{"formula": "BSb", "case": "nanosheet", "xc": "HSE06@PBE", "calculated minimum direct energy gap [eV]": 0.553}
{"formula": "2H-SnS₂", "xc": "GW (G₀W₀@LDA)", "calculated minimum direct energy gap [eV]": 2.537, "expt.": "smallest direct gap 2.88 eV (CdI2 type, single crystal, forbidden direct transitions, optical absorption)"}
{"formula": "ErBi2O4Cl", "sg": "P4/mmm", "xc": "HSE", "net magnetization [Bohr magnetons per atom]": 0.38}
{"formula": "9R-ZnS", "sg": "R3m", "xc": "GGA-PBEsol", "a [Å]": 3.786, "cell length c [Å]": 27.91, "ρ [g cm⁻³]": 4.204, "mean nearest-neighbour distance [Å]": 2.320, "shortest Zn nearest-neighbor distance [Å]": 2.319, "expt.": "a = 3.82, c = 28.08 Å (9R, hexagonal axes), density 4.13 g/cm³ (matraite (3R), calculated from cell for pure ZnS, X-ray)"}
{"formula": "Y2Se3", "sg": "R-3m", "case": "on the lattice of La2Se3", "xc": "r²SCAN+rVV10", "calculated minimum direct energy gap [eV]": 2.228}
{"formula": "ordered MoSi₀.₅Ge₁.₅", "sg": "Pm", "xc": "PET-OMat-S (machine-learned potential)", "average volume per atom [Å^3/atom]": 15.6}
{"formula": "MgZn4O5", "sg": "P3m1", "case": "P3m1 order with 20% unlike pairs", "xc": "GGA-PBEsol", "average volume per atom [Å^3/atom]": 11.9}
{"formula": "ordered Zn₀.₇₅Hg₀.₂₅Se₀.₂₅S₀.₂₅Te₀.₅", "sg": "P3m1", "xc": "r²SCAN+D3(BJ)", "calculated energy band gap [eV]": 0.00}
{"formula": "RbOs2O6", "sg": "Fd-3m", "xc": "GGA-PBEsol", "average DOS within approximately ±0.4 eV of the Fermi level [states/eV per atom]": 0.593}
{"formula": "TiSiC2", "sg": "P63mc", "xc": "PET-OMAD-S (machine-learned potential)", "Voigt–Reuss–Hill shear modulus [GPa]": 78.54, "VRH Young's modulus [GPa]": 205.6, "C11 [GPa]": 318.6, "C12 [GPa]": 114.0, "C13 [GPa]": 103.2, "C33 [GPa]": 336.8}
{"formula": "Eu₄Pd₈Cu₄C", "sg": "P4/mmm", "xc": "PBE+U", "a [Å]": 4.306, "cell length c [Å]": 16.25}
{"formula": "SnSi4C5", "sg": "I-4m2", "case": "-0.75% biaxial strain in the (100) plane", "xc": "GGA-PBE", "calculated minimum direct energy gap [eV]": 1.142}
{"formula": "CsNbO₃", "sg": "Pm3̄m", "xc": "MACE-MPA-0 (machine-learned potential)", "structural energy difference relative to the Amm2 form [meV atom⁻¹]": 133.3}
{"formula": "ordered Sc₀.₅Al₀.₅N", "sg": "P6̄m2", "xc": "LAK", "calculated energy band gap [eV]": 2.48}
{"formula": "LuAlO₃", "sg": "I4/mcm", "xc": "r²SCAN", "remark": "doubtful: it includes the strain energy of another functional's geometry", "formation energy from the elements [eV/atom]": -3.65}
{"formula": "MgZn₅O₆", "sg": "P3m1", "case": "(0001) in-plane biaxial strain of +2%", "xc": "LDA", "calculated energy band gap [eV]": 0.92}